{"formula": "wet-etch reaction in which aqueous H₂F₃⁻ breaks the Si-Si bond of silicon modeled as a Si(OH)₃-SiH₃ cluster", "case": "extra explicit waters: 3, etchant: 1 M, mechanism: associative", "xc": "r2SCAN-D4/SMD//B3LYP-D4", "remark": "this method missed its lab check", "Gibbs energy barrier at 25 °C (largest rise from the reactants or any minimum reached first) [kJ/mol]": 47.8, "log10 of the Eyring rate per bond in s⁻¹ (25 °C, 1 mol/L of etchant)": 4.4}
{"formula": "bare cubic TaN(100), distorted", "case": "N atom (bonded to 2 H and C) of intact adsorbed aniline, coverage 0.65 per nm²", "xc": "r2SCAN ΔSCF on r2SCAN+rVV10 geometries", "remark": "not checked against measurements; the thin slab distorts; the surface is metastable, as it has a lower form; the slab is probably too thin, so it may be 0.4 eV off", "core-level N 1s binding-energy shift (relative to N bonded to 2 H and C in gaseous aniline, after adding the adsorbate-free surface's work function) [eV]": -1.68, "initial-state part of the N 1s shift (relative to N bonded to 2 H and C in gaseous aniline, after adding the adsorbate-free surface's work function) [eV]": 0.78, "final-state (screening) part of the N 1s shift (relative to N bonded to 2 H and C in gaseous aniline, after adding the adsorbate-free surface's work function) [eV]": -2.46}
{"formula": "Mo(NH₂)Br₃(ad) → Mo(NH₂)Br₂(ad) + Br(ad) on β-Mo₂N(001) (Mo/N-terminated)", "xc": "r2SCAN+rVV10//rev-vdW-DF2", "remark": "the same calculation in rev-vdW-DF2 missed its lab check; may include the slab's own magnetism", "activation barrier from the adsorbed reactant [eV]": 0.71}
{"formula": "adsorbed Ti(C₂H₄)(CH₃)Cl₂ on the Al-terminated γ-TiAl(110) surface", "xc": "rev-vdW-DF2", "net Bader charge on the adsorbate [e]": -2.36, "work function change on adsorption (one adsorbate per 1.37 nm²) [eV]": 0.05, "highest harmonic wavenumber of the adsorbate [cm-1]": 3010}
{"formula": "scission of surface-bound CCCCC into surface-bound CCC and C2 on Ru(0001)", "xc": "rev-vdW-DF2", "remark": "this method missed its lab check; the barrier may be too low, as DFT didn't follow the whole path", "activation barrier from the adsorbed reactant [eV]": 1.20}
{"formula": "α-cristobalite SiO2(101) with 4.9 single silanols per nm²", "case": "C atom (in CH3O3S; bonded to 3 H and S) of the adsorbed product of the step OH* + MeSO3H → O3SMe* + H2O, coverage 0.61 per nm²", "xc": "r2SCAN ΔSCF on r2SCAN+rVV10 geometries", "remark": "its lab check passed, but had no case like this; the product may have lower forms", "core-level C 1s binding energy (from the vacuum level of the adsorbate-free surface, calibrated to one measured line) [eV]": 291.78}
{"formula": "Si(100)-(2×1), with one F on each dimer atom", "case": "one impact of a neutral 5 eV Cl atom, incident along the normal, on a line that passes 1.31 Å from Si 2.5 Å below the top and 0.63 Å from Si 3.9 Å below the top, slab at 0 K", "xc": "r2SCAN molecular dynamics", "remark": "the total energy wasn't well conserved; one trajectory, not a mean", "kinetic energy of the atoms that stay (at the run's end, after 314 fs) [eV]": 2.74, "gain in potential energy (at the run's end, after 314 fs) [eV]": 1.67, "energy carried off by the damping that stands for the surrounding solid (at the run's end, after 314 fs) [eV]": 0.70}
{"formula": "SnO₂ (P42/mnm) heavily doped with P to 1.7×10²¹ cm⁻³ (6.25% substitution of Sn)", "case": "without spin-orbit coupling, periodic arrangement of neutral dopant atoms, undoped bulk r2SCAN cell dimensions", "xc": "r2SCAN", "remark": "the same calculation in HSE06 missed its lab check", "theoretical change in the band gap on doping (between the host-like band edges) [eV]": -0.481}
{"formula": "the reactant complex of the gas-phase oxidative addition Ir(C2H4)Cp + SiH2Cl2 → Ir(SiH2Cl)(C2H4)CpCl", "case": "singlet", "xc": "PW6B95-D3(BJ)//ωB97X-D3(BJ)", "remark": "not checked against measurements", "enthalpy at 298 K relative to the separated reactants [kJ/mol]": -55.6}
{"formula": "β-phase Si₃N₄(0001) covered by 6.0 OH and 6.0 NH per nm²", "case": "reaction O-H* + Ru(tmm)(CO)3 → O-Ru(CO)3(tmm·H)* (Ru(tmm)(CO)3 = tricarbonyl(trimethylenemethane)ruthenium) at a full inhibitor layer of (dimethylamino)trimethylsilane (bound by SiMe3(NMe2) + H* → SiC3H9* + C2H7N; 2.0 per nm²), less one molecule per cell,, lateral cell area 1.50 nm², under 10 Pa of gas", "xc": "transition-state theory on rev-vdW-DF2//r2SCAN+rVV10", "remark": "not checked against measurements; the product can fall back, so it assumes a further step that takes 1 s; the slab has a lower form; with estimated vibrations", "log10 of the net rate per site in s⁻¹, ignoring competing reactions (150 °C)": -10.6, "log10 of the net rate per site in s⁻¹, ignoring competing reactions (250 °C)": -11.1, "log10 of the net rate per site in s⁻¹, ignoring competing reactions (350 °C)": -11.5}
{"formula": "freestanding ZrO₂ membrane with (011) faces and 3 cation layers, derived from the antipolar orthorhombic Pbca polymorph", "case": "bare slab, Miller indices for a 10.1 × 5.3 × 5.1 Å cell", "xc": "r2SCAN+rVV10", "remark": "not checked against measurements; the film left that phase as it relaxed, and what it became depends on the search", "mean bond length in cation layer 1 (counted from the surface, mean of both faces) [Å]": 2.077, "mean bond length in cation layer 2 (counted from the surface, mean of both faces) [Å]": 2.061}
{"formula": "gaseous AlHCl2", "case": "name: dichlorohydridoaluminium", "xc": "CCSD(T)//ωB97X-D3(BJ)", "remark": "not checked against measurements", "adiabatic electron affinity [eV]": 0.93, "anion vertical detachment energy [eV]": 2.03}